compound  space group  system  theory  remark  ΔE_f [eV atom⁻¹]
HfTiSiGeTe₈  -  freestanding sheet  DFT (PBE)  -  -0.4
AgP2SbSe6  C2  -  PBEsol+D3  doubtful: it includes the strain energy of another functional's geometry  -0.1
In₄P₂AsSb  Cm, #8  -  DFT-LDA  -  -0.2
CuH2OCl  Cmcm  -  DFT (PBE)  doubtful: it includes the strain energy of another functional's geometry  -0.6
In₄PAs₂Sb  Pm, #6  -  DFT (PBE)  -  -0.2
Sc2CdSnO6  P-6m2  -  DFT (PBEsol)  -  -2.3
Hf3NbFe8  P3m1  -  DFT (PBE)  -  -0.3
CaPb₂Sb₂  P-3m1, #164  -  LAK  doubtful: it includes the strain energy of another functional's geometry  -0.3